Within r2SCAN meta-GGA, AuBiNa₂ in P6₃/mmc is found to have a volume of 26.6 Å3/atom.